Calculated properties

Ca6Zn16N (Im-3m) / DFT (r2SCAN) / zz component of the Ca electric-field-gradient tensor in its principal axis system -3.90 ×10²¹ V/m² / ηQ(Ca) 0.00 / abs(CQ) for Ca 3.85 MHz / highest ν_NQR(Ca) 0.824 MHz / zz component of the N electric-field-gradient tensor in its principal axis system 0.00 ×10²¹ V/m²
SnCu2Y2Si (P-6m2, No. 187) / DFT (r2SCAN) / zz component of the Y electric-field-gradient tensor in its principal axis system -1.17 ×10²¹ V/m² / ηQ(Y) 0.00 / zz component of the Sn electric-field-gradient tensor in its principal axis system 4.86 ×10²¹ V/m² / ηQ(Sn) 0.00 / zz component of the Si electric-field-gradient tensor in its principal axis system -0.49 ×10²¹ V/m² / ηQ(Si) 0.00
Sn6FeSc2 (Cmmm, No. 65) / DFT (r2SCAN) / zz component of the Sc electric-field-gradient tensor in its principal axis system -0.34 ×10²¹ V/m² / ηQ(Sc) 0.61 / abs(CQ) for Sc 1.80 MHz / highest ν_NQR(Sc) 0.370 MHz / zz component of the Fe electric-field-gradient tensor in its principal axis system -1.69 ×10²¹ V/m² / ηQ(Fe) 0.12
Cs2CuICl6 (I4/mmm) / r2SCAN+rVV10 / zz component of the Cs electric-field-gradient tensor in its principal axis system -0.42 ×10²¹ V/m² / ηQ(Cs) 0.00 / abs(CQ) for Cs 0.035 MHz / highest ν_NQR(Cs) 0.008 MHz / zz component of the Cu electric-field-gradient tensor in its principal axis system -9.20 ×10²¹ V/m² / ηQ(Cu) 0.00